amorphous InGaZnO4 (cooled at 270 K/ps), O atom (neighbours Ga at 1.82 Å (which has 4 O), In at 2.14 Å (5 O), In at 2.20 Å (6 O)), defect-free, quenched sample 4, 1 eV broadening, energy scale calibrated to ZnO's measured peak by r2SCAN with a full core hole (remark: not checked against measurements; a learned potential made the glass) => O K-edge XANES peak height (absolute cross section, peak 1 of 4) 0.88 Mb, O K-edge XAS intensity at the top of peak 2 of 4 (as a cross section) 0.70 Mb, σ_abs at the 3rd of 4 O K-edge peaks 0.86 Mb, peak absorption cross section σ_peak at the oxygen K edge (4th peak out of 4) 0.41 Mb